formula	case	functional	remark	result
HCl on Ge(100)-(2×1) with each dimer atom capped by a single Cl	molecular adsorbate, areal density 0.78 nm⁻²	RPA@PBEsol//r2SCAN+rVV10	not checked against measurements	E_ad (negative values indicate attraction to the surface) -0.12 eV
adsorbed H2O2 on an unsupported WSe2 monolayer	molecular adsorbate, areal density 0.66 nm⁻²	HSE06-D3//r2SCAN+rVV10	not checked against measurements	E_ad (negative values indicate attraction to the surface) -0.25 eV
Cl2 on amorphous Al2O3 with 7.2 OH/nm²	molecular adsorbate, areal density 0.90 nm⁻²	HSE06-D3//r2SCAN+rVV10	not checked against measurements; one small patch, and a learned potential made the glass; the surface is metastable, as it has a lower form	E_ad (negative values indicate attraction to the surface) -0.57 eV
HfCl4 adsorbed on chlorinated monoclinic HfO2(-111), with 2.3 terminal Cl and 6.9 bridging Cl per nm²	coverage 0.76 per nm², intact	RPA+rSE@PBEsol//r2SCAN+rVV10	not checked against measurements	E_ad (negative values indicate attraction to the surface) -0.59 eV
acetic acid adsorbed on bare rutile TiO2(110)	molecular adsorbate, areal density 0.87 nm⁻²	ωB97M-V//r2SCAN+rVV10	depends on the slab's thickness; at best metastable, as a reacted form is lower in r2SCAN+rVV10	E_ad (negative values indicate attraction to the surface) -1.50 eV
HF adsorbed on hydroxylated wurtzite ZnO(0001), with 5.6 bridging OH per nm²	coverage 0.92 per nm², intact	RPBE-D3//r2SCAN+rVV10	not checked against measurements; the slab has an unscreened polarization field; at best metastable, as a reacted form is lower in r2SCAN+rVV10	E_ad (negative values indicate attraction to the surface) -0.37 eV
H2O2 on free-standing single-layer h-BN	molecular adsorbate, areal density 0.74 nm⁻²	HSE06-D3//r2SCAN+rVV10	not checked against measurements	E_ad (negative values indicate attraction to the surface) -0.19 eV
Al(C2H5)3 adsorbed on (111)-oriented, Al/Sc-terminated Al3Sc after predeposition of 16.4 Al atoms per nm²	lateral cell area: 1.16 nm²	r2SCAN+rVV10//rev-vdW-DF2	the same calculation in rev-vdW-DF2 missed its lab check on clean surfaces; the surface itself rearranges; an adsorbed state may be short-lived	adsorption energy, with more negative values meaning stronger binding -1.47 eV; coverage-induced change in adsorption energy from the clean surface (positive if weaker) -0.01 eV
CH3F adsorbed on Ir(111)-(2×2)-O with 0.25 ML O in fcc hollows	molecular adsorbate, areal density 0.98 nm⁻²	rev-vdW-DF2	not checked against measurements	E_ad (negative values indicate attraction to the surface) -0.34 eV
amorphous Si3N4 with 4.3 F and 4.3 NH per nm², with adsorbed AlCl3	molecular adsorbate, areal density 0.86 nm⁻²	RPA+rSE@PBEsol//r2SCAN+rVV10	not checked against measurements; one small patch, and a learned potential made the glass; counts from the monomer, though the vapour can be largely dimers; the surface is metastable, as it has a lower form	E_ad (negative values indicate attraction to the surface) -1.67 eV
HNEt2 adsorbed on α-quartz SiO2(0001) with 9.7 geminal silanols per nm²	molecular adsorbate, areal density 0.70 nm⁻²	ωB97M-V//r2SCAN+rVV10	the same calculation in r2SCAN+rVV10 missed its lab check; at best metastable, as a reacted form is lower in r2SCAN+rVV10	E_ad (negative values indicate attraction to the surface) -0.72 eV
iPr-dad adsorbed on Co/Si-terminated CoSi2(110)	iPr-dad: 1,4-diisopropyl-1,4-diazabutadiene	r2SCAN+rVV10//rev-vdW-DF2	the same calculation in rev-vdW-DF2 missed its lab check	adsorption energy, with more negative values meaning stronger binding -3.12 eV; formation energy referenced to gas-phase CH4, NH3 and H2 6.28 eV